Task: estimate the r²SCAN+rVV10 result for a free-standing (111) film of 4 cation layers cut from polar orthorhombic (Pca21) HfO2 (polar axis c, with 1 × (F⁻ added on the positive face and O replaced by F on the negative face) per 45 Å² cell) (remark: not checked against measurements).
Answer: surface stress along the 7.11 Å cell edge (tensile positive) 4.17 N/m, surface stress perpendicular to the 7.11 Å cell edge (tensile positive) 3.29 N/m and absolute value of the shear surface stress τxy with x parallel to the 7.11 Å lattice vector 0.07 N/m